an O vacancy near the interface of amorphous ZrO2 on amorphous Al2O3, 1.1 Å into the amorphous Al2O3 from interface 2, at a site bonded to 2 Al + 1 Zr / HISS (remark: one site in one model; a metastable level in HSE06; the same calculation in HSE06 missed its lab check) / transition level above valence band of amorphous ZrO2 (+1/0) 4.34 eV